DFT results

[r2SCAN] Ho2Te4O11 [C2/c], at 300 K: median free path (heat carriers) = 33 nm, median speed (heat carriers) = 2.4 km/s, median lifetime (heat carriers) = 13 ps